DFT results

r2SCAN+rVV10 run on Y4SbSe3 (I4/mmm) finished: average Y Bader charge = 1.70 e, average Sb Bader charge = -1.94 e, average Se Bader charge = -1.63 e